Computed values

- Ta2Ni(110) with an Au(111) overlayer: r²SCAN+rVV10 work per unit area to separate the interface into two free surfaces 4.15 J m-2, shortest interatomic distance across the interface 2.72 Å, contact potential difference Φ(Au) − Φ(Ta2Ni) 1.35 eV